Ge2LaLiMn (space group I-4m2, No. 119)
functional: DFT-r2SCAN
ρ_calc: 5.79 g cm⁻³
formation energy with respect to competing phases: 11 meV atom⁻¹
cohesive energy: 3.96 eV atom⁻¹
DOS(EF): 0.46 per eV per atom

InMn2O6Sb (space group R3, No. 146)
functional: r2SCAN+U
net spin moment: 0.0 μB/atom